First-principles data

[PBEsol] ordered ZnS₀.₄Se₀.₂Te₀.₄ (space group Cm) (remark: doubtful): εs = 10.8
[PBEsol] K2NiF4-type Ba₂SnO₄, uniaxial [110] strain of +1%: εs = 20.6
[r²SCAN] BeCdZn₂Te₄ (space group R3m): εs = 10.2
[PBEsol] CaO: εs = 15.4; vs experiment: static permittivity = 11.8 (283 K, at 2 MHz)
[r²SCAN] MgInAlTe₄ (space group I4̄): εs = 9.5
[PBEsol] SrCaMgPSb (space group Cmc2₁) (remark: doubtful): εs = 16.2
[PBEsol] AuAlS₂ (space group P6₃/mmc): εs = 10.6
[r²SCAN] NaGaSe2 (space group I-42d): εs = 8.5
[r²SCAN] Zn₂SnSe₄ (space group I4̄) (remark: doubtful): εs = 10.4
[r²SCAN] Cu2ZnI4 (space group I-42m), -1% uniaxial strain along [100]: εs = 6.6
[PBEsol] B4 MgSe, biaxially strained by +1.5% in the (112̄0) plane, cell otherwise fixed: εs = 7.5
[PBEsol] ordered Sr₂AsCl₀.₅Br₀.₅ (space group P2/m) (remark: doubtful): εs = 14.6
[r²SCAN] MgAl₂SnO₆ (space group R3), (0001)-plane biaxial strain: +1%: εs = 11.0
[r²SCAN] Cs₂CaCl₂I₂ (space group I4/mmm), uniaxial [100] strain of -1.5%: εs = 6.0
[r²SCAN] Ba₂Sr₂SbBr₅ (space group Immm): εs = 8.4
[PBEsol] Na₂CdCl₄ (space group Cmmm): εs = 5.8